Computed values

Q: What does HISS give for the Mn–Au complex (Mnᵢ–Au_Si) in diamond cubic elemental silicon (total spin moment of 4 μB in the 0 charge state and 5 μB in the -1 charge state) (remark: such values missed their lab check)?
A: The relaxation energy (charge 0, from the geometry of charge -1) is 0.11 eV, the Huang Rhys factor (charge 0, from the geometry of charge -1) is 5.3, the effective phonon energy (charge 0, along the 0/-1 configuration coordinate) is 20 meV, the relaxation energy (charge -1, from the geometry of charge 0) is 0.10 eV, the Huang Rhys factor (charge -1, from the geometry of charge 0) is 5.0 and the effective phonon energy (charge -1, along the 0/-1 configuration coordinate) is 20 meV.

Q: What does HSE06 give for interstitial F in bixbyite In2O3 (space group Ia-3) (net spin 1 μB at charge 0 and 0 μB at charge -1) (remark: such values missed their lab check)?
A: The relaxation energy (charge -1, from the geometry of charge 0) is 1.71 eV.

Task: estimate the HSE06 result for In on Hf's site next to Lu on Hf's site in monoclinic HfO2 (space group P21/c) (net spin 1 μB at charge -1 and 0 μB at charge -2, in a metastable form at charge -2) (remark: one charge is never the lowest (negative U); the pair isn't bound at some charges; from an extrapolated curve; such values missed their lab check).
Answer: relaxation energy (charge -1, from the geometry of charge -2) 0.98 eV and Huang Rhys factor (charge -1, from the geometry of charge -2) 31

Q: What does r²SCAN give for the F–C complex (F_C–C_Si) in 4H-carborundum (Si at the h site, C at the k site, total moment 0 μB for q = +3 and 1 μB for q = +2, metastable geometry for q = +3) (remark: such values missed their lab check)?
A: The relaxation energy (charge +3, from the geometry of charge +2) is 0.34 eV, the Huang Rhys factor (charge +3, from the geometry of charge +2) is 4.0, the effective phonon energy (charge +3, along the +3/+2 configuration coordinate) is 76 meV, the relaxation energy (charge +2, from the geometry of charge +3) is 0.32 eV, the Huang Rhys factor (charge +2, from the geometry of charge +3) is 3.9 and the effective phonon energy (charge +2, along the +3/+2 configuration coordinate) is 73 meV.

Task: estimate the HISS result for an O vacancy (V_O) in alpha-tin(II) oxide (space group P4/nmm) (total spin moment of 0 μB in the +2 charge state and 1 μB in the +1 charge state) (remark: one charge is never the lowest (negative U); such values missed their lab check).
Answer: relaxation energy (charge +2, from the geometry of charge +1) 0.71 eV, Huang Rhys factor (charge +2, from the geometry of charge +1) 38, effective phonon energy (charge +2, along the +2/+1 configuration coordinate) 16 meV and effective phonon energy (charge +1, along the +2/+1 configuration coordinate) 16 meV

Q: What does HSE06 give for Al-site Re (Re_Al) in α-aluminum(III) oxide (space group R3̄c) (total spin moment of 1 μB in the +3 charge state and 2 μB in the +2 charge state) (remark: such values missed their lab check)?
A: The relaxation energy (charge +3, from the geometry of charge +2) is 1.11 eV, the Huang Rhys factor (charge +3, from the geometry of charge +2) is 14, the effective phonon energy (charge +3, along the +3/+2 configuration coordinate) is 71 meV, the relaxation energy (charge +2, from the geometry of charge +3) is 1.15 eV, the Huang Rhys factor (charge +2, from the geometry of charge +3) is 14 and the effective phonon energy (charge +2, along the +3/+2 configuration coordinate) is 71 meV.

Q: What does HISS give for Si-site Tc (Tc_Si) in beta-trisilicon tetranitride (total spin moment of 0 μB in the -1 charge state and 1 μB in the -2 charge state) (remark: such values missed their lab check)?
A: The relaxation energy (charge -1, from the geometry of charge -2) is 0.96 eV, the Huang Rhys factor (charge -1, from the geometry of charge -2) is 22, the effective phonon energy (charge -1, along the -1/-2 configuration coordinate) is 37 meV, the relaxation energy (charge -2, from the geometry of charge -1) is 0.82 eV, the Huang Rhys factor (charge -2, from the geometry of charge -1) is 19 and the effective phonon energy (charge -2, along the -1/-2 configuration coordinate) is 35 meV.

Q: What does r²SCAN give for a Be vacancy (V_Be) in wurtzite beryllium monoxide (space group P6₃mc) (total spin moment of 3 μB in the +1 charge state and 2 μB in the 0 charge state) (remark: such values missed their lab check)?
A: The relaxation energy (charge +1, from the geometry of charge 0) is 0.60 eV, the Huang Rhys factor (charge +1, from the geometry of charge 0) is 5.6, the effective phonon energy (charge +1, along the +1/0 configuration coordinate) is 81 meV, the relaxation energy (charge 0, from the geometry of charge +1) is 0.66 eV, the Huang Rhys factor (charge 0, from the geometry of charge +1) is 6.0 and the effective phonon energy (charge 0, along the +1/0 configuration coordinate) is 89 meV.